DFT results

elementary step CHC* + * → CH* + C* on Ru(10-11) by rev-vdW-DF2 -> C-C distance in the transition state (breaking bond) 1.92 Å, magnitude of the transition state's imaginary frequency (rigid slab) 368 cm-1, net Bader charge on the adsorbate in the transition state -1.02 e, zero-point correction to the forward barrier -0.05 eV